{"formula": "BaKPS4", "sg": "#62", "xc": "r2SCAN+rVV10", "energy separation ΔE to the next valence band [eV]": 0.00}
{"formula": "H (hydrogen)", "sg": "#194", "xc": "r2SCAN+rVV10", "energy separation ΔE to the next valence band [eV]": 0.32}
{"formula": "TlSO5H", "sg": "#1", "xc": "r2SCAN", "energy separation ΔE to the next valence band [eV]": 0.02}
{"formula": "Bi2RbCs2Br9", "sg": "#150", "xc": "r2SCAN+rVV10", "energy separation ΔE to the next valence band [eV]": 0.45}
{"formula": "BiAgK2", "sg": "#63", "xc": "r2SCAN+rVV10", "energy separation ΔE to the next valence band [eV]": 0.20}
{"formula": "Ca4RaTe5", "sg": "#12", "xc": "r2SCAN+rVV10", "energy separation ΔE to the next valence band [eV]": 0.00}
{"formula": "Mg3Li2F8", "sg": "#64", "xc": "r2SCAN", "energy separation ΔE to the next valence band [eV]": 0.00}
{"formula": "C9H6Cd2Cl3N7", "sg": "#4", "xc": "r2SCAN+rVV10", "energy separation ΔE to the next valence band [eV]": 0.00}